First-principles data

WRu2Al6 (space group Fmmm, no. 69) | PET-OMat-S (machine-learned potential) | bulk modulus 153 GPa
B2 IrGa | PBEsol | energy relative to the Pnma structure -117.0 meV/atom